Simulation summary

Ni5Ga2P (space group Cmmm); r²SCAN; enthalpy of formation: -0.30 eV per atom
FeOF (space group Pnma); a learned potential, on slabs that it relaxed and DFT didn't; Wulff-averaged surface energy from slabs optimized by a machine learning interatomic potential without DFT relaxation: 0.98 J/m²; fractional contribution of the dominant facet family to the Wulff surface area, using MLFF-relaxed rather than DFT-relaxed slabs: 38 %; Wulff shape flatness (MLIP-relaxed slabs, no DFT relaxation): 1.65; elongation of the Wulff construction from slabs optimized with a machine learning interatomic potential but not with DFT: 1.12; sphericity of the equilibrium crystal shape from slabs relaxed with a machine-learning potential rather than DFT: 0.88